r2SCAN gives the ZrNb3C3(11-20) surface (R3m) (4.7 Å thick film) a work function φ of 3.40 eV.
PBEsol gives the Fe3Ni(100) surface (Immm) (8.6 Å thick film) a work function φ of 4.22 eV.
r2SCAN+SOC gives the (001) surface of Pd5Al2 (C2/c) (10.7 Å film) a work function φ of 4.57 eV.
HSE12s gives the Sc2RuCo(110) surface (Fm-3m) (6.6 Å thick film) a work function φ of 4.06 eV.
r2SCAN predicts that the La3FeGa3Ge2(10-10) surface (P-62m) (18.5 Å thick film) has a work function φ of 2.82 eV.
r2SCAN gives the BaPdAs(11-20) surface (P-6m2) (6.5 Å thick film) a work function φ of 3.02 eV.
r2SCAN gives the Hf2TiC2(010) surface (C2/m) (9.2 Å thick film) a work function φ of 3.67 eV.
HSE06 gives the (110) surface of ZrCu2Zn (Fm-3m) (10.8 Å film) a work function φ of 3.97 eV.
HISS gives the CoNi2Al2(001) surface (I4/mmm) (14.4 Å thick film) a work function φ of 4.71 eV.
EV93 predicts that the Co4Zn(110) surface (I4/m) (11.8 Å thick film) has a work function φ of 3.76 eV.
PBEsol gives the ordered W0.25Mo0.75(110) surface (Fm-3m) (8.9 Å thick film) a work function φ of 4.73 eV.
HSE12s predicts that the (110) surface of B2 VRu (Pm-3m) (12.6 Å film) has a work function φ of 4.62 eV.
r2SCAN predicts that the Sr2In3Bi2(100) surface (C2/m) (16.8 Å thick film) has a work function φ of 3.50 eV.
HSE06 gives the Ta2CN(11-20) surface (P-6m2) (7.4 Å thick film) a work function φ of 4.50 eV.
PBEsol gives the (10-11) surface of PdNi2Si4 (R-3m) (12.6 Å film) a work function φ of 4.83 eV.
vdW-DF3-opt2 gives a (10-10) film of La6In2Sb (about 8 Å thick (on the ordered crystal's own axes), with Zn for the outermost In) a work function φ of 3.15 eV.
r2SCAN predicts that the (111) surface of Ni6In2N (Fm-3m) (8.7 Å film) has a work function φ of 4.82 eV.
r2SCAN gives a (001) surface slab of HfCoAl2 (around 13 Å in thickness, indices relative to the ordered structure's axes, outermost Al exchanged for Sn) a work function φ of 4.54 eV.
HSE06 predicts that the Ni2CuIn(100) surface (I-4m2) (9.3 Å thick film) has a work function φ of 4.32 eV.
HSE06 predicts that the Zr2WGe2(100) surface (P4/mbm) (13.6 Å thick film) has a work function φ of 4.03 eV.
LDA predicts that the Sc3Ru2IrAl3(10-10) surface (P-62m) (5.9 Å thick film) has a work function φ of 3.95 eV.
LDA gives the (100) surface of Mg2Ga2Al3 (C2/m) (14.2 Å film) a work function φ of 4.15 eV.
PBEsol predicts that the TiNiAs(100) surface (Pnma) (12.3 Å thick film) has a work function φ of 3.24 eV.
HSE06 predicts that the AuAl(110) surface (I4/mcm) (12.3 Å thick film) has a work function φ of 4.26 eV.
HSE06 gives the Pd3Au4Cu(010) surface (C2/m) (4.0 Å thick film) a work function φ of 5.16 eV.
HSE06 predicts that the (100) surface of NiAgZn4 (C2/m) (17.2 Å film) has a work function φ of 3.70 eV.
r2SCAN+rVV10 gives the Pt2Pd8Sn(001) surface (C2/m) (11.9 Å thick film) a work function φ of 4.99 eV.
rVV10 gives a sheet of Cr2Se2ClI (Pmm2) (2 layers) (remark: doubtful) a work function φ of 6.23 eV.
PBEsol predicts that the LaCuRhGe2(100) surface (I-4m2) (8.4 Å thick film) has a work function φ of 3.77 eV.
rev-vdW-DF2 gives the (100) surface of Zr2AuGe2 (P4/mbm) (10.2 Å film) a work function φ of 3.82 eV.
HSE06 predicts that the Ta8Ir(110) surface (I4/mmm) (20.5 Å thick film) has a work function φ of 4.95 eV.
LDA predicts that the TiCoSi4(11-20) surface (R-3m) (9.0 Å thick film) has a work function φ of 4.65 eV.